With r2SCAN+U, we obtain for NdMn3V4O12 [R-3, #148] a density of 5.62 g/cm³. Calculations on WP4O12 [C2/m, #12] with r2SCAN+U yield a density of 2.91 g/cm³. Calculations on Ba2Ru3O9 [I23] with DFT (r2SCAN) yield a density of 5.86 g/cm³. Calculations on W3Te2Se4 [P-6m2, #187] with r2SCAN+rVV10 yield a density of 9.05 g/cm³. Calculations on La2Ag3AuSn4 [P-4m2, #115] with DFT (r2SCAN) yield a density of 8.60 g/cm³. With DFT (r2SCAN), we obtain for Ti5TaRh4 [P4/mmm, #123] (remark: elastically unstable) a density of 9.06 g/cm³. With DFT (r2SCAN), we obtain for Ni2Sn3 [R-3c, #167] (remark: elastically unstable) a density of 8.05 g/cm³. With DFT (r2SCAN), we obtain for La2YIr [Pnma, #62] a density of 7.63 g/cm³. Calculations on Mn3Si5 [P-4n2] with DFT (r2SCAN) yield a density of 5.34 g/cm³. Calculations on Fe4Si [I4/m, #87] with DFT (r2SCAN) (remark: elastically unstable) yield a density of 7.19 g/cm³. Calculations on Ba2BiSbSe5 [Cmc21, #36] with r2SCAN+rVV10 yield a density of 5.95 g/cm³. Calculations on Bi2MoO6 [Cmce, #64] with DFT (r2SCAN) yield a density of 8.41 g/cm³. When Bi2MoO6 (γ, Pca21) is measured, the density is 8.26 g/cm³ (observed density).